{"compound": "RhCo2", "space_group": "P4/nmm", "system": "(101) surface, 10.0 Å film", "method": "optPBE-vdW", "remark": "doubtful: it includes the strain energy of another functional's geometry", "specific surface energy [J m⁻²]": 2.37}
{"compound": "BaPdP", "space_group": "I41md", "system": "(100) surface, 8.7 Å film", "method": "r2SCAN+SOC", "remark": "doubtful: it includes the strain energy of another functional's geometry", "specific surface energy [J m⁻²]": 0.82}
{"compound": "AsBaPt3", "space_group": "Cmcm", "system": "(110)-oriented surface, 10.9 Å film", "method": "MACE-MPA-0 (machine-learned potential)", "specific surface energy [J m⁻²]": 0.74}
{"compound": "NbCu2", "space_group": "P6/mmm", "system": "(11-20) surface, 10.6 Å film", "method": "mBEEF", "remark": "doubtful: it includes the strain energy of another functional's geometry", "specific surface energy [J m⁻²]": 2.19}
{"compound": "LaFeIrSi2", "space_group": "I-4m2", "system": "(100) surface, 12.2 Å film", "method": "PET-OMat-S (machine-learned potential)", "specific surface energy [J m⁻²]": 1.72}
{"compound": "scheelite-type CaMoO4", "system": "(001)-oriented surface, 5.7 Å film", "method": "WC", "remark": "doubtful: it includes the strain energy of another functional's geometry", "specific surface energy [J m⁻²]": 0.42}
{"compound": "Ag2CuZn3", "space_group": "Cmmm", "system": "(010) surface, 19.0 Å film", "method": "HSE12", "remark": "doubtful: it includes the strain energy of another functional's geometry", "specific surface energy [J m⁻²]": 1.10}
{"compound": "Au2In", "space_group": "I4/mcm", "system": "(101)-oriented surface, 13.6 Å film", "method": "r²SCAN", "specific surface energy [J m⁻²]": 0.77}